First-principles data

- Al/Ru(0001) (single adatom): r2SCAN+rVV10 shortest adatom–Ru bond length at the global-minimum site 2.46 Å, adatom height at the lowest-energy site, relative to the outermost atom of the clean surface 1.83 Å, Bader partial charge at the energetically preferred site 1.17 e, adatom local spin magnetic moment, magnitude, by Hirshfeld analysis at the energetically most favorable site 0.00 μ_B, hcp versus fcc hollow energy difference, hcp minus fcc -0.137 eV